DFT results

With DFT-r2SCAN, we obtain for tetragonal Br12 Cs3 In3 Li2 [P-4m2, no. 115] a formation enthalpy of -1.47 eV per atom. Calculations on Sn2GeSbAs [P-3m1] with DFT-r2SCAN yield a formation enthalpy of 0.02 eV per atom. With DFT-r2SCAN, we obtain for hexagonal Fe6 Ge6 Li1 [P6/mmm, no. 191] a formation enthalpy of -0.09 eV per atom. Calculations on triclinic C2 Ca1 Cu1 O6 [P-1, no. 2] with DFT-r2SCAN yield a formation enthalpy of -1.79 eV per atom. Calculations on monoclinic Mn3 Ni2 O6 [C2, no. 5] with r2SCAN+U yield a formation enthalpy of -1.70 eV per atom. With r2SCAN+rVV10, we obtain for rhombohedral Ge1 K2 Sc2 Se5 [R3m, no. 160] a formation enthalpy of -1.53 eV per atom. With r2SCAN+U, we obtain for tetragonal Mn4 Na1 O8 [P4<sub>1</sub>, no. 76] a formation enthalpy of -1.93 eV per atom. Calculations on orthorhombic Mg1 Mn1 Si2 [Pnma, no. 62] with DFT-r2SCAN yield a formation enthalpy of -0.07 eV per atom. Calculations on LiScCu2Sb2 [P-3m1] with DFT-r2SCAN yield a formation enthalpy of -0.51 eV per atom. Calculations on cubic NaCuO<sub>2</sub> (sodium cuprate(III)) [Fd-3m, no. 227] with DFT-r2SCAN yield a formation enthalpy of -1.09 eV per atom. With r2SCAN+U, we obtain for Na13Ni7O20 [P-1] a formation enthalpy of -1.27 eV per atom. With DFT-r2SCAN, we obtain for tetragonal F4 Hg1 Rb2 [I4/mmm, no. 139] a formation enthalpy of -2.38 eV per atom. Calculations on La2FeAlO6 [R-3] with r2SCAN+U yield a formation enthalpy of -3.26 eV per atom. With DFT-r2SCAN, we obtain for tetragonal Pt2 Sb1 [I4/mmm, no. 139] a formation enthalpy of -0.31 eV per atom. Calculations on orthorhombic CuGeO<sub>3</sub> (copper germanate) [Pnma, no. 62] with DFT-r2SCAN yield a formation enthalpy of -1.26 eV per atom. Calculations on monoclinic Ag3 K1 S2 [C2/m, no. 12] with r2SCAN+rVV10 yield a formation enthalpy of -0.48 eV per atom. With DFT-r2SCAN, we obtain for EuGeO3 [Pm-3m] a formation enthalpy of -2.43 eV per atom. In the lab, LiBO2 (P21/c) shows a formation enthalpy of -1032.2 kJ/mol, or -2.6745 eV/atom (298.15 K). With r2SCAN+rVV10, we obtain for monoclinic lithium metaborate a formation enthalpy of -2.56 eV per atom. With DFT-r2SCAN, we obtain for tetragonal Cu2 Mn1 Si1 Te4 [I-42m, no. 121] a formation enthalpy of -0.23 eV per atom. Calculations on Zr10Fe10Si10H9 [P-4] with DFT-r2SCAN yield a formation enthalpy of -0.60 eV per atom. With r2SCAN+D4, we obtain for trigonal Bi2 Ge2 Po2 Te3 [P3m1, no. 156] a formation enthalpy of -0.11 eV per atom. With r2SCAN+rVV10, we obtain for HgAl2S4 [Fd-3m] a formation enthalpy of -0.99 eV per atom. In experiments on BiCl3 (phase not stated), the formation enthalpy is -91 kcal/mol (298 K). With r2SCAN+D4, we obtain for orthorhombic BiCl<sub>3</sub> (bismuth trichloride) [Cmcm, no. 63] a formation enthalpy of -1.20 eV per atom. With r2SCAN+rVV10, we obtain for monoclinic Na1 O2 Pb1 Tl1 [P2<sub>1</sub>/m, no. 11] a formation enthalpy of -1.20 eV per atom. Calculations on hexagonal Li1 Na1 Te1 [P-62m, no. 189] with HSEsol yield a formation enthalpy of -1.10 eV per atom. In the lab, Na3P (Na3As type, P63/mmc) shows a formation enthalpy of -32 kcal/mol. With HSEsol, we obtain for hexagonal Na<sub>3</sub>P (sodium phosphide) [P6<sub>3</sub>cm, no. 185] a formation enthalpy of -0.39 eV per atom. Calculations on trigonal F6 In1 Na1 Ni1 [P-31c, no. 163] with r2SCAN+U yield a formation enthalpy of -2.69 eV per atom. Calculations on monoclinic Cu1 Ge2 H4 Mn2 O10 [P2<sub>1</sub>/c, no. 14] with DFT-r2SCAN yield a formation enthalpy of -1.49 eV per atom. Calculations on tetragonal Al2 Rh2 V1 [P4mm, no. 99] with DFT-PBE yield a formation enthalpy of -0.85 eV per atom. With DFT-r2SCAN, we obtain for orthorhombic Cu3 Ti1 [Pmmn, no. 59] a formation enthalpy of -0.10 eV per atom. With DFT-r2SCAN, we obtain for LiNi7 [Fm-3m] a formation enthalpy of 0.00 eV per atom. With DFT-PBE, we obtain for Hf2FeCoSb2 [P-4m2] a formation enthalpy of -0.52 eV per atom.